When a neutral Cu vacancy defect in HfCuKS3 in Cmcm (36-atom host supercell) is calculated with SOGGA (remark: doubtful), the net spin moment of the cell is 0.164 μB and the largest spin moment on one atom is 0.017 μB. We ran r2SCAN meta-GGA on a neutral Ti-on-Mn antisite in MnB2TiO6 in R-3 (40-atom host supercell) and found that its net spin moment of the cell is 17 μB and its largest spin moment on one atom is 4.383 μB. When vanadium at the Zr position in ZrLi2K2Te4 in C222 (1 out of 4) is calculated with HISS, the net spin moment of the cell is 1 μB and the largest spin moment on one atom is 1.604 μB. When Ti at the Gd position in zircon VGdO4 (1 out of 6) is calculated with r2SCAN meta-GGA, the net spin moment of the cell is 36 μB and the largest spin moment on one atom is 6.934 μB. When Ru substituting for Zn (site 5 of 8) in ZnS in P3m1 (1 in 24) is calculated with r2SCAN meta-GGA, the net spin moment of the cell is 2 μB and the largest spin moment on one atom is 1.317 μB. We ran r2SCAN meta-GGA on a neutral Ge-on-N antisite (site 3 of 4) in ZnGa4GeN6 in Cm (36-atom cell) and found that its net spin moment of the cell is 1 μB and its largest spin moment on one atom is 0.224 μB. We ran r2SCAN0 on Hg substituting for Ag (3-fold site) in Ca2RuAg3O6 in C2/m (1 in 9) (remark: not the ground state) and found that its net spin moment of the cell is 8 μB and its largest spin moment on one atom is 1.978 μB. We ran DFT (PBEsol) on Te at the Al position in chalcopyrite AlAgS2 (1 out of 10) and found that its net spin moment of the cell is 1 μB and its largest spin moment on one atom is 0.248 μB. We ran DFT (PBEsol) on N at the O position (1-fold site) in CaSrS2O8 in P-3m1 (1 out of 24) and found that its net spin moment of the cell is 1 μB and its largest spin moment on one atom is 0.461 μB. When Te substituting for Li in ferroelectric LiNbO3 in R3c (1 in 8) is calculated with r2SCAN+D3(BJ) (remark: doubtful: the moment doesn't fit the electron count, so bands are partly filled on this k-mesh), the net spin moment of the cell is 2.333 μB and the largest spin moment on one atom is 0.342 μB. When Mo at the Cd position in CdCN2 in R-3m (1 out of 8) is calculated with r2SCAN+D3(BJ) (remark: doubtful: the moment doesn't fit the electron count, so bands are partly filled on this k-mesh), the net spin moment of the cell is 2.124 μB and the largest spin moment on one atom is 1.723 μB. When Y at the Ba position in CaBaO2 in Pnma (1 out of 8) is calculated with r2SCAN+D3(BJ), the net spin moment of the cell is 0.993 μB and the largest spin moment on one atom is 0.067 μB.